{"formula": "CaPb3Te4", "sg": "Pm-3m", "case": "temperature: 600, bands: hse06, carriers: holes, doping: 19", "xc": "AMSET without the carriers' screening of phonons (r2SCAN's bands fitted to HSE06's, with spin-orbit coupling)", "μ_h (AMSET, 600 K) [cm²/(V s)]": 96, "hole drift mobility along the second-best axis at T = 600 K from AMSET [cm²/(V s)]": 96, "fraction of hole scattering due to polar phonons in the pure crystal at 600 K [%]": 98, "intrinsic hole–polar-phonon scattering rate at 600 K [per ps]": 100.1, "AMSET-calculated mobility at 600 K for a hole concentration of 10¹⁹ cm⁻³ [cm²/(V s)]": 77, "AMSET electrical conductivity at 600 K for a hole concentration of 10¹⁹ cm⁻³ [S/cm]": 124}
{"formula": "germanium triphosphide", "sg": "R-3m", "case": "(10-14) face", "xc": "r2SCAN+D4", "surface energy per unit area [J/m2]": 0.5}
{"formula": "Ag2Zn3ThTe2O12", "sg": "I41/acd", "xc": "HSE06", "calculated minimum direct energy gap [eV]": 2.44}
{"formula": "Ti4Os3", "sg": "R-3", "xc": "r²SCAN", "V/N [Å³ per atom]": 15}